- ordered CuIn0.5Al0.5S2 (I-42m, tetragonal), (102) surface plane, terminated by S over Cu2InAlS2: DFT (r2SCAN) outer atoms move out from slab middle (S) -0.01 Å